Zn_3 on H-terminated Si(100)-(2×1), one H per dimer atom, energetically best mounded or standing shape by r2SCAN+rVV10 => min. d(Zn–Zn), intracluster 2.63 Å, shortest distance to a surface H atom 2.77 Å, cluster net charge from Bader analysis 0.21 e, Hirshfeld-partitioned net spin moment on the supported cluster 0.0 μ_B, cluster adhesion energy referenced to the unrelaxed gas-phase cluster in its supported shape (positive means bound) 0.94 eV
a 4-atom Zn cluster on Cu(111), lowest heaped or upright form by r2SCAN+rVV10 => min. d(Zn–Zn), intracluster 2.43 Å, shortest distance to a surface Cu atom 2.38 Å, cluster net charge from Bader analysis 0.46 e, Hirshfeld-partitioned net spin moment on the supported cluster 0.0 μ_B, cluster adhesion energy referenced to the unrelaxed gas-phase cluster in its supported shape (positive means bound) 5.28 eV
Zn4 cluster on Mo(110), most favorable lying-down configuration by r2SCAN+rVV10 => min. d(Zn–Zn), intracluster 2.62 Å, shortest distance to a surface Mo atom 2.56 Å, cluster net charge from Bader analysis -0.48 e, Hirshfeld-partitioned net spin moment on the supported cluster 0.0 μ_B, cluster adhesion energy referenced to the unrelaxed gas-phase cluster in its supported shape (positive means bound) 7.87 eV
clean ZrN(100) surface with an adsorbed Zn_4 cluster, most favorable lying-down configuration by r2SCAN+rVV10 => min. d(Zn–Zn), intracluster 2.65 Å, shortest distance to a surface N atom 2.17 Å, cluster net charge from Bader analysis -0.83 e, Hirshfeld-partitioned net spin moment on the supported cluster 0.0 μ_B, cluster adhesion energy referenced to the unrelaxed gas-phase cluster in its supported shape (positive means bound) 4.55 eV
Zn_3 on θ-TaN(0001) terminated by 1 ML NH at the next N sites, most favorable lying-down configuration by DFT-PBEsol (remark: an idealized termination) => min. d(Zn–Zn), intracluster 2.67 Å, shortest distance to a surface H atom 2.51 Å, cluster net charge from Bader analysis 0.05 e, Hirshfeld-partitioned net spin moment on the supported cluster 0.0 μ_B, cluster adhesion energy referenced to the unrelaxed gas-phase cluster in its supported shape (positive means bound) 0.46 eV